Calculated properties

Al2MoTi3 in P-3m1; DFT (PBEsol); lowest optical phonon at the zone centre (negative if imaginary): 141.1 cm⁻¹
Au3Zn in I4/mmm; DFT (PBEsol); lowest optical phonon at the zone centre (negative if imaginary): 55.93 cm⁻¹
ordered Sc0.6Al0.4N in R-3m; r2SCAN meta-GGA; lowest optical phonon at the zone centre (negative if imaginary): 124.2 cm⁻¹
TiHf2S3Se3 in R3; r²SCAN+rVV10; lowest optical phonon at the zone centre (negative if imaginary): 59.38 cm⁻¹